First-principles data

| Crystal | Space group | Method | Result |
|---|---|---|---|
| C<sub>9</sub>H<sub>18</sub>ClNO<sub>2</sub> | P2<sub>1</sub> | r²SCAN + SOC | spin-splitting energy ΔE (VB) 9 meV; CB spin splitting 0.00 meV |
| Sr<sub>2</sub>MgPd<sub>4</sub>As<sub>3</sub> | P-4m2 | r2SCAN | intensity reflection coefficient at 450 nm 32 %; intensity reflection coefficient at 550 nm 51 %; intensity reflection coefficient at 633 nm 53 %; intensity reflection coefficient at 650 nm 53 % |